Calculated properties

C17H12F3NO2 (#2) was studied in r2SCAN+rVV10, where its splitting of the top two valence bands equals 0.07 eV.

Y3Rh2Sn7 (#65) was studied in r²SCAN, where its mean atomic volume equals 24.1 Å³/atom.

Within r2SCAN+rVV10, Rb2CdSnTe4 (#121) is found to have an incompressibility of 20 GPa.

Within r2SCAN shifted to the HSE06 gap, CsRb2Al3F12 (#166) is found to have an absorption threshold for vertical transitions at α = 1 μm⁻¹ of 8.68 eV, a calculated absorption onset relative to the band gap of 0.07 eV, an absorption threshold for vertical transitions at α = 10 μm⁻¹ of 10.42 eV, a direct absorption coefficient at 589 nm of 0.00 per μm and an ideal solar conversion efficiency of a 0.5 micron thick PV cell without phonon-assisted absorption of 0.0 %.

Within r²SCAN, CoPd6Ag (#123) is found to have an occupation n_3d per Co atom of 7.5, an occupied Co 3d band centre relative to EF of -2.81 eV, an occupation n_4d per Pd atom of 9.3, an occupied Pd 4d band centre relative to EF of -2.54 eV, an occupation n_4d per Ag atom of 9.8 and an occupied Ag 4d band centre relative to EF of -4.32 eV.

Ra2PBr (#166) was studied in r2SCAN+rVV10, where its mean atomic volume equals 40.3 Å³/atom.

Within r²SCAN, AcRh2Al5 (#71) is found to have a DOS(EF) (with SOC) of 0.40 per eV per atom.

Within r2SCAN+rVV10, C24H20N4 (I-42m) is found to have a density of states effective mass for electrons of 8.3 m₀, an effective density of states in the conduction band at 300 K of 6e+20 cm^-3, a ΔE to next CB of 0.00 eV, a hole effective mass of 28 m₀, a m*_DOS,h of 17 m₀ and a hole effective density of states (Nv) at 300 K of 1.7e+21 cm^-3.

CrPO4 (chromium(III) phosphate) (#62) was studied in r2SCAN+U, where its absolute difference between majority- and minority-spin VBM energies equals 0.88 eV and its E_CBM(opposite spin) − E_CBM equals 1.23 eV.

Within r²SCAN, BaNiSn3 (#31) is found to have a reflectivity (450 nm) of 54 %, a reflectivity (550 nm) of 58 %, a reflectivity (633 nm) of 61 % and a reflectivity (650 nm) of 62 %.

UTiCl6 (#12) was studied in r2SCAN+U+rVV10, where its calculated direct band gap equals 0.39 eV and its calculated energy gap including spin-orbit interaction equals 0.44 eV.

WRh2Zn (#123) was studied in r²SCAN, where its average Bader charge of W equals 0.86 e, its average Bader charge of Rh equals -0.61 e and its average Bader charge of Zn equals 0.37 e.